DFT results

We ran PBEsol on GeSn2N4 (Pm) (remark: doubtful) and found that its hole mass (harmonic mean over directions) is 1.925 m_e.
We ran LDA on Ti5NbO10 (Amm2) (remark: doubtful: it includes the strain energy of another functional's geometry) and found that its formation energy is -3.24 eV/atom.